First-principles data

Compound, Space group, Functional, Remark, Mixing enthalpy with respect to P3m1 Zn2SeTe and P3m1 Hg2SeTe [meV/atom]
ZnHg7Se4Te4, P3m1, DFT (PBEsol), -, 8.553
Zn3Hg5Se4Te4, Cm, PBEsol+D3(BJ), doubtful: it includes the strain energy of another functional's geometry, 7.560